Computed values

With ωB97X-D3(BJ), we obtain for the reactant complex (RC) for the ligand-exchange reaction PtH3F3 + BH3 → PtH4F2 + BH2F in the gas phase (2S+1 = 3) (remark: a species has a lower, rearranged form) an entropy at 298 K and 1 bar relative to the separated reactants of -134.4 J/(mol K). With r²SCAN, we obtain for aluminum arsenide (space group F-43m, cubic) (pulled along [100] under a steady isostatic pressure of 8 GPa, otherwise free to deform, stress and strain zeroed after pressurization) a volume change (at 15% tensile strain) of 4.7 %, a volume change (at 17.5% tensile strain) of 5.8 % and a volume change (at 20% tensile strain) of 6.9 %. With PBEsol ΔSCF on r2SCAN geometries, we obtain for the H_i-La_Zr complex in monoclinic zirconium oxide (space group P21/c, monoclinic) (charge 0, atom: O with 1 H at 0.98 Å, 2 Zr at 2.20 Å, 1 La at 2.46 Å and 1 O at 2.55 Å, 1.0 Å from the defect) (remark: such values missed their lab check) a core-level O 1s binding-energy shift (relative to the same site in the perfect crystal) of 1.65 eV and a core-level O 1s binding-energy shift (relative to the mean over O's sites in the perfect crystal) of 1.42 eV. With r²SCAN, we obtain for Mo segregated at the Σ5 (310)[001] symmetric tilt grain boundary in bcc W (site of lowest segregation energy, one solute atom per 0.79 nm²) a shortest Mo-W distance from the solute of 2.55 Å, a Bader charge of the Mo solute of 0.15 e and a Voronoi volume of the Mo solute of 16.9 Å³. Calculations on the H_i-Ba_Hf complex in monoclinic hafnium dioxide (μ_tot(q = +1) = 0 μB, μ_tot(q = 0) = 1 μB) with HSE06 (remark: one charge is never the lowest (negative U); such energies were too low in their lab check) yield a vertical emission energy if radiative (electron capture at charge +1) of 0.23 eV. With ωB97X-D3(BJ), we obtain for the gas-phase protolysis Ir(EtCp)(CO)2 + CH3OH → Ir(CH3O)(CO)2 + EtCpH (EtCpH: 1-ethylcyclopentadiene) a reaction entropy at 298 K and 1 bar of 28.1 J/(mol K) and a zero-point contribution to the reaction enthalpy of -2.3 kJ/mol. With r2SCAN ΔSCF, we obtain for the V_Zn-Al_Zn complex in zinc(II) selenide (charge -1, atom: Se with 3 Zn at 2.38 to 2.39 Å, 2.3 Å from the defect) (remark: such values missed their lab check, which had only other elements) a core-level Se 3d binding-energy shift (relative to the perfect crystal) of -1.09 eV, an initial-state part of the Se 3d shift (relative to the perfect crystal) of -1.12 eV and a final-state (screening) part of the Se 3d shift (relative to the perfect crystal) of 0.03 eV. With r2SCAN+rVV10, we obtain for the etch step Cl2(g) → Cl (on the site's neighbour Ge) + Cl (on the site's own Si), with the surface's Si-Ge parted (the first reaction of Cl2 near the Si-Si back bond of (*Ge)(*GeH)(*Si)SiH) on Si0.5Ge0.5(100)-(2×1), with one H on each dimer atom (at a site with one Si that starts bonded to H at 1.49, Si at 2.36, Ge at 2.40 and Ge at 2.45 Å, 1.22 nm² cell) (remark: one random arrangement of the alloy) a zero-point correction to the activation barrier (from the adsorbed state) of -0.01 eV, a zero-point correction to the transition-state energy (relative to the separated reactants) of 0.00 eV, a zero-point correction to the adsorption energy before reaction of 0.01 eV and a zero-point correction to the reaction energy (from the separated reactants to the product) of 0.05 eV. With r2SCAN+rVV10, we obtain for the etch step *Ti + *OH + HCl(g) → *Ti-Cl + H2O(g) (HCl turning OH into H2O; once the site has reacted with 1 HCl) on pristine anatase TiO2(001) (A = 1.28 nm² per surface cell) (remark: not checked against measurements; other bonds change too; the surface is metastable, as it has a lower form) a reaction energy (from the separated reactants to the adsorbed products, before desorption) of -2.14 eV. Calculations on the reaction cyclo[C(CH)CCCHCH]* → cyclo[CCCCHCH]* + CH* on Al-terminated D023-ZrAl3(110) with harmonic transition-state theory on rev-vdW-DF2 (remark: this method missed its lab check on barriers) yield a log10 of the forward rate constant in s⁻¹ (200 °C) of -4.7, a log10 of the forward rate constant in s⁻¹ (300 °C) of -1.6, a log10 of the forward rate constant in s⁻¹ (400 °C) of 0.6 and a log10 of the backward rate constant in s⁻¹ (300 °C, per site at unit coverages) of 2.2. With harmonic transition-state theory on r2SCAN+rVV10//rev-vdW-DF2, we obtain for SiH2Cl2(ads) → SiH2Cl(ads) + Cl(ads) on TiSi2(111) (C54 phase, Si termination, I precoverage 5.9 nm⁻²) (lateral cell area: 1.36 nm²) (remark: the same calculation in rev-vdW-DF2 missed its lab check on clean surfaces' barriers; the surface itself rearranges; the layer has a lower arrangement that the search missed; counts from the reactant's rearranged layer; the saddle is mainly another motion than the bond's breaking) a log10 of the backward rate constant in s⁻¹ (300 °C, per site at unit coverages) of 2.8. With TASK on r2SCAN+rVV10 geometries, we obtain for a wurtzite AlN(0001) film sandwiched between two Pt(111) electrodes under short-circuit boundary conditions (8 cation planes thick, fcc Pt strained to fit the film, abrupt single-domain model, with 1/3 N added for each outermost cation at its top interface, polarized away from the top interface) (remark: the same calculation in HSE06 missed its lab check; an electrode reconstructed) an electron barrier (interface that the polarization points away from) of 3.42 eV, an electron barrier (interface that the polarization points toward) of 4.43 eV, a hole barrier (interface that the polarization points away from) of 2.62 eV and a hole barrier (interface that the polarization points toward) of 1.61 eV. Calculations on the Zr_Al-Be_Al complex in aluminum nitride (charge +1, spin 1/2, about C1 symmetry, nucleus: Al with 4 N at 1.87 to 1.90 Å, 1.89 Å from the atom with the most spin, the higher in isotropic coupling's size of 2 such) with HSE06 yield a quadrupole coupling eQVzz/h of ²⁷Al of 4.83 MHz, a field-gradient asymmetry η of 0.33, a net spin on the atom (in its Voronoi cell) of -0.002 electrons, a net s spin on the atom (in its PAW sphere) of -0.003 electrons, a net p spin on the atom (in its PAW sphere) of -0.005 electrons and a net d spin on the atom (in its PAW sphere) of 0.004 electrons. Calculations on W on Ga's site with added H near the interface of amorphous Al2O3 on β-Ga2O3(-201) (distance into β-Ga2O3 from interface 1: 2.3 Å) with HISS (remark: one site in one model; shallow levels aren't counted; the passivant doesn't stay bonded at the defect; its depth differs with its charge) yield a stable charge with the Fermi level at the VBM of β-Ga2O3 of 4 e and a stable charge with the Fermi level at the CBM of β-Ga2O3 of 0.00 e. Calculations on the reaction SiCl2F* → SiClF* + Cl* on Si-terminated ZrSi2(021) (axes c < a < b) with harmonic transition-state theory on optB88-vdW//rev-vdW-DF2 (remark: the same calculation in rev-vdW-DF2 missed its lab check on barriers; the saddle has no imaginary mode on a rigid slab; the barrier may be too low, as DFT didn't follow the whole path) yield a log10 of the forward rate constant in s⁻¹ (200 °C) of 7.6, a log10 of the forward rate constant in s⁻¹ (300 °C) of 8.4, a log10 of the forward rate constant in s⁻¹ (400 °C) of 9.0 and a log10 of the backward rate constant in s⁻¹ (300 °C, per site at unit coverages) of 3.6. With rev-vdW-DF2, we obtain for gaseous Al2(NHtBu)2(NMe2)4 in the saturated vapor over solid Al2(NHtBu)2(NMe2)4 (molecular crystal, space group P21/c, Z = 2 in the primitive cell) (remark: this method missed its lab check on differences between like compounds; melting and decomposition are ignored; this method overstates metal-organics' vapor pressures, on average over tenfold; this functional's sublimation energies depend on the pseudopotentials) a mole fraction (at the temperature where the vapor pressure is 1 Torr) of 1. With r2SCAN with semicore states, we obtain for an In atom (bonded to 6 O at 2.15 to 2.38 Å) (the higher in coupling of 2 such) in amorphous In2O3 (a-In2O3) (non-defective cell, melt-quench realization 5) (remark: such values missed their lab check, which had only other elements; a learned potential made the glass) a quadrupole coupling C_Q of ¹¹⁵In of 173 MHz. With r2SCAN on r2SCAN+rVV10 geometries, we obtain for Zn in place of Al at the 180° domain wall on (10-10) in wurtzite AlN (the zigzag inversion boundary IDB*, charge -1, one defect per 185 Å² of wall) (remark: not checked against measurements; uncorrected for its images' field, which can attract the wall) a binding energy to the wall (positive if they attract) of 0.047 eV and a size of its energy difference between the two domains of 0.000 eV. With PBEsol ΔSCF on r2SCAN+rVV10 geometries, we obtain for a C atom (in C5H15N2Si; bonded to 3 H and N; one of 4 alike) of the adsorbed product of the step O-H* + SiMe2(NMe2)2 → O-SiMe(NMe2)2* + CH4 on a-SiO2 functionalized with OH at 4.1 groups/nm² (θ = 0.69 nm⁻²) (remark: not checked against measurements; one small patch, and a learned potential made the glass; the surface is metastable, as it has a lower form; the product may have lower forms) a core-level C 1s binding-energy shift (relative to C bonded to 3 H and N in gaseous SiMe2(NMe2)2) of -0.15 eV. Calculations on polar orthorhombic (Pca21) ZrO2 with Y on 3.12% of the cation sites and Cl on 1.56% of the anion sites (stress-free, one quasi-random Zr31YO63Cl cell, uniform polarization reversal with the polar and spacer layers swapping roles) with PBEsol (remark: the same calculation in r2SCAN+rVV10 missed its lab check; another path to the same state is lower; real films switch at far lower fields) yield an intrinsic coercive field from the path's steepest slope (forward) of 13.4 MV/cm and an intrinsic coercive field from the path's steepest slope (backward) of 11.4 MV/cm. Calculations on P on Si's site next to Ti on Hf's site in HfSiO4 (space group I41/amd) (charge 0, spin 1/2, about C2v symmetry, nucleus: O with 1 Si at 1.62 Å, 1 Hf at 2.10 Å and 1 Ti at 2.14 Å, 2.14 Å from the atom with the most spin, mean of 2 alike) with DD-PBE0 on HSE06 geometries (remark: the sign means little, as η is near 1) yield a quadrupole coupling eQVzz/h of ¹⁷O of -2.84 MHz. With PBEsol ΔSCF on HSE06 geometries, we obtain for an As atom (bonded to 1 Ga at 2.48 Å, 1 In at 2.69 Å and 1 Al at 2.73 Å; 2.3 Å from the defect's centre; 0.8 Å into the In0.5Ga0.5As from the interface) at an As dangling bond (backed by one Al, one Ga and one In) with added OH (charge -1; spin moment 1 μB; 0.1 Å into the In0.5Ga0.5As from the interface) in a stack of Al2O3 on In0.5Ga0.5As(001) with As termination (remark: atoms' shifts narrowly missed their lab check; one small model of the interface; the alloy is an ordered stand-in; the passivant doesn't stay bonded at the defect; the defect has rebonded away from its first site) an initial-state part of the As 3d shift (relative to the mean line inside the In0.5Ga0.5As without the defect) of -0.06 eV and a final-state (screening) part of the As 3d shift (relative to the mean line inside the In0.5Ga0.5As without the defect) of -0.26 eV. With HSE06, we obtain for an Ir_Ge center in rutile germanium oxide (space group P42/mnm, tetragonal) (charge +1, spin 1, about D2h symmetry, nucleus: Ir with 6 O at 1.92 to 1.93 Å, part of the defect and with the most spin) a net spin on the atom (in its Voronoi cell) of 1.163 electrons, a net s spin on the atom (in its PAW sphere) of 0.063 electrons, a net p spin on the atom (in its PAW sphere) of 0.007 electrons, a net d spin on the atom (in its PAW sphere) of 1.185 electrons and a net f spin on the atom (in its PAW sphere) of -0.001 electrons. Calculations on vacancy-mediated migration of iridium in OsAl (space group Pm-3m, cubic) (on the Os sublattice, in a pair with one Os vacancy) with PBEsol on r2SCAN geometries (remark: the same calculation in r2SCAN missed its lab check; an upper bound) yield an activation energy of diffusion at a fixed vacancy concentration of 3.02 eV. Calculations on Bi diffusion along the Cu(111)/Ti-terminated TiN(111) coincidence interface (4:3 supercell match, relative rotation 30°, with the strain (-2.4% and -2.4%) applied to TiN) with RPBE (remark: the same calculation in r2SCAN missed its lab check; an idealized interface) yield an activation energy including any defect formation (along [-101]) of 0.80 eV, an activation energy including any defect formation (along [1-21]) of 0.80 eV, an activation energy in the easiest direction minus the bulk's of -0.47 eV and an activation energy in the easiest direction minus the bulk's, plus the segregation energy of -0.94 eV. With r²SCAN, we obtain for an O atom (bonded to 1 Ga and 3 Zn; 3.00 Å from the defect) at interstitial H (charge +1; as a hydroxyl; nearest metals Ga at 2.4 Å, Zn at 2.4 Å, Ga at 2.7 Å, Ga at 2.7 Å and Zn at 2.9 Å) in amorphous oxide of Ga and Zn in the atomic ratio 1:1 (remark: not checked against measurements; a learned potential made the glass; includes a lasting rearrangement of the glass; without the cell's charged background, about 0.2 eV higher per unit of positive charge; with the core hole its sign may differ) an initial-state O 1s binding-energy shift (relative to its element's mean in the defect-free film) of 0.33 eV and an initial-state O 1s binding-energy shift (relative to the same atom without the defect) of -0.09 eV. Calculations on an O atom (bonded to 1 In and 3 Zn; 2.97 Å from the defect) at two interstitial H from a split H2 (charge 0; as one H on metal and a hydroxyl; the metals nearest to either H are Zn at 1.7 Å, Zn at 1.7 Å, Zn at 2.3 Å, Zn at 2.4 Å and Zn at 2.6 Å) in amorphous oxide of In and Zn in the atomic ratio 1:5 with r²SCAN (remark: not checked against measurements; a learned potential made the glass; with the core hole its sign may differ) yield an initial-state O 1s binding-energy shift (relative to its element's mean in the defect-free film) of -0.46 eV and an initial-state O 1s binding-energy shift (relative to the same atom without the defect) of 0.18 eV. Calculations on the attack of aqueous F⁻, accompanied by NH4⁺, that breaks the Si–Si bond of the Si cluster model SiH(OH)2-SiH3 (microsolvated by 3 additional H2O, c(preassociated etchant) = 1 mol/L, associative path) with ωB97M-V/C-PCM//B3LYP-D4 (remark: this method missed its lab check) yield a Gibbs energy of the reactant complex relative to the separated reactants (25 °C) of 10.1 kJ/mol, a Gibbs energy of the first transition state relative to the separated reactants (Si-F forms, 25 °C) of 37.2 kJ/mol, a Gibbs energy of the first intermediate relative to the separated reactants (adduct, 25 °C) of 20.6 kJ/mol, a Gibbs energy of the second transition state relative to the separated reactants (Si-Si breaks, 25 °C) of 41.5 kJ/mol, a Gibbs energy of the second intermediate relative to the separated reactants (with the bond broken and a new group on the center, 25 °C) of 19.1 kJ/mol and a Gibbs energy of the product complex relative to the separated reactants (25 °C) of -95.7 kJ/mol. Calculations on the P_Si-Mg_Si complex in 4H-silicon carbide (4H structure, charge state -1, defect point group C1) with RPBE at r2SCAN's lattice yield a bond length P-C (the shortest at the defect) of 1.741 Å. Calculations on the gas-phase oxidative addition Mo(CH2CHCH2)Cp(CO) + CH4 → MoH(CH2CHCH2)(CH3)Cp(CO) with transition-state theory with Eckart tunneling on r2SCAN-D4//ωB97X-D3(BJ) (remark: the same calculation in ωB97M-V missed its lab check on rates; may be far slower at low pressure) yield a log10 of the rate constant in cm³ molecule⁻¹ s⁻¹ (100 °C, high-pressure limit) of -17.5, a log10 of the rate constant in cm³ molecule⁻¹ s⁻¹ (200 °C, high-pressure limit) of -16.7, a log10 of the rate constant in cm³ molecule⁻¹ s⁻¹ (300 °C, high-pressure limit) of -16.1 and a log10 of the rate constant in cm³ molecule⁻¹ s⁻¹ (400 °C, high-pressure limit) of -15.6. Calculations on the recoil ejection of O from the surface of (0001)-oriented ruthenium with 5.3 × 10¹⁴ oxygen atoms/cm² added to its bare surface (0.76 nm² slab at 0 K, outermost O launched along the outward normal, 3 bonds to substrate Ru) with RPBE on r2SCAN geometries (remark: the same calculation in r2SCAN missed its lab check on differences between elements' cohesive energies) yield a frozen-atom removal energy (to take neutral O far away with every atom frozen) of 4.96 eV. With r2SCAN ΔSCF on r2SCAN+rVV10 geometries, we obtain for a C atom (bonded to 3 H and C) of intact adsorbed BuPO3H2 on pristine Mo(110) (θ = 0.65 nm⁻²) (remark: its lab check passed, but had no case like this) a core-level C 1s binding energy (from the Fermi level, calibrated to one measured line) of 284.73 eV.